First-principles data

We ran r2SCAN on tetragonal (P42/nmc) HfO2 with C on 1.56% of the anion sites and compensating vacancies on 1.56% of the O sites (stress-free, Hf32CO62 cell) (remark: not checked against measurements; the tetragonal cell is distorted, and is tetragonal only on average; the cell is held, and may deform if free) and found that its one third of the trace of the optical dielectric tensor is 4.81.

We ran PBEsol on Hf0.75Zr0.25O2 with the monoclinic P21/c structure, Sc acceptors on 12.5% of the cation sublattice, O-site vacancies (3.12%) providing charge compensation (fully relaxed Hf21Zr7Sc4O62 supercell, one special quasi-random structure) (remark: not checked against measurements) and found that its one third of the trace of the optical dielectric tensor is 4.94.

When Hf0.5Zr0.5O2 with the monoclinic P21/c structure, Li acceptors on 6.25% of the cation sublattice, O-site vacancies (4.69%) providing charge compensation (fully relaxed Hf15Zr15Li2O61 supercell, one special quasi-random structure) is calculated with PBEsol (remark: not checked against measurements), the one third of the trace of the optical dielectric tensor is 4.92.

We ran r2SCAN on cation-anion co-doped m-ZrO2 (P21/c), Sc on 3.12% of cation sites, H on 1.56% of anion sites (fully relaxed Zr31ScO63H supercell, one special quasi-random structure) (remark: not checked against measurements) and found that its one third of the trace of the optical dielectric tensor is 4.84.

We ran r2SCAN+rVV10 on Sr/Nb co-substituted Pca2₁ HfO2 (Sr on 3.12% of cation sites, Nb on 6.25% of cation sites) (fully relaxed Hf29Nb2SrO64 supercell, one special quasi-random structure) (remark: not checked against measurements) and found that its one third of the trace of the optical dielectric tensor is 4.83.

When charge-compensated Li-doped tetragonal HfO2 (P42/nmc) with Li on 6.25% of cation sites and vacancies on 4.69% of O sites (fully relaxed Hf30Li2O61 supercell, one special quasi-random structure) is calculated with r2SCAN+rVV10 (remark: not checked against measurements; the tetragonal cell is distorted, and is tetragonal only on average), the one third of the trace of the optical dielectric tensor is 4.57.

We ran PBEsol on charge-compensated Eu-doped tetragonal HfO2 (P42/nmc) with Eu on 18.8% of cation sites and vacancies on 4.69% of O sites (fully relaxed Hf26Eu6O61 supercell, one special quasi-random structure) (remark: not checked against measurements; the tetragonal cell is distorted, and is tetragonal only on average; nearer to cubic than to tetragonal) and found that its one third of the trace of the optical dielectric tensor is 5.01.

We ran LDA on monoclinic (P21/c) ZrO2 with La on 3.12% and Sc on 3.12% of cation sites and compensating vacancies on 1.56% of O sites (fully relaxed Zr30LaScO63 supercell, one special quasi-random structure) (remark: not checked against measurements) and found that its one third of the trace of the optical dielectric tensor is 5.26.

When charge-compensated Ho-doped tetragonal ZrO2 (P42/nmc) with Ho on 18.8% of cation sites and vacancies on 4.69% of O sites (fully relaxed Zr26Ho6O61 supercell, one special quasi-random structure) is calculated with r2SCAN (remark: not checked against measurements; the tetragonal cell is distorted, and is tetragonal only on average; nearer to cubic than to tetragonal), the one third of the trace of the optical dielectric tensor is 4.86.

When t-phase HfO2 (space group P42/nmc) with 9.38 cation% Ga and 9.38 cation% V (fully relaxed Hf26Ga3V3O64 supercell, one special quasi-random structure) is calculated with HSE06 (remark: not checked against measurements; the tetragonal cell is distorted, and is tetragonal only on average), the one third of the trace of the optical dielectric tensor is 4.48.

When tetragonal Hf0.5Zr0.5O2 (P42/nmc) whose cation sites are 6.25% Al and 3.12% Ti and whose O sites are 1.56% vacant for charge compensation (fully relaxed Zr15Hf14Al2TiO63 supercell, one special quasi-random structure) is calculated with r2SCAN (remark: not checked against measurements; the tetragonal cell is distorted, and is tetragonal only on average), the one third of the trace of the optical dielectric tensor is 4.79.

We ran r2SCAN on O-deficient, C-doped monoclinic Hf0.5Zr0.5O2 (P21/c), 1.56% of anion sites holding C and 1.56% of O sites empty for charge neutrality (fully relaxed Hf16Zr16CO62 supercell, one special quasi-random structure) (remark: not checked against measurements) and found that its one third of the trace of the optical dielectric tensor is 4.81.

We ran r2SCAN on m-phase HfO2 (P21/c) containing scandium at 9.38% and vanadium at 9.38% of all cations (fully relaxed Hf26Sc3V3O64 supercell, one special quasi-random structure) (remark: not checked against measurements) and found that its one third of the trace of the optical dielectric tensor is 4.89.